Calculated properties

## tetragonal MnAl2 (P4/mmm)
AM05 results
DOS within ~0.4 eV of EF: 0.657 states/eV per atom
spin polarization P close to the Fermi level: -5.21 %
maximum spin magnetic moment on a single atom: 1.496 μ_B